First-principles data

* NiSi2 (Fm-3m, cubic), Cu in solid solution, rich limits from the elemental reference phases or the onset of spontaneous vacancy formation, neglecting secondary compound phases: RPBE on r2SCAN geometries (remark: the same calculation in r2SCAN missed its lab check; this route is in doubt) equilibrium activation energy of diffusion by Ni vacancies, from its most stable site (Ni-rich) 7.55 eV, equilibrium activation energy of diffusion by Ni vacancies, from its most stable site (Si-rich) 5.21 eV
* Ni2Al3 (P-3m1, trigonal), Nb in solid solution, rich limits from the elemental reference phases or the onset of spontaneous vacancy formation, neglecting secondary compound phases: optB86b-vdW on r2SCAN geometries (remark: the same calculation in r2SCAN missed its lab check; may not be converged with the cell's size; this route is in doubt) equilibrium activation energy of diffusion by Ni vacancies, from its most stable site (Ni-rich) 5.88 eV, equilibrium activation energy of diffusion by Ni vacancies, from its most stable site (Al-rich) 1.76 eV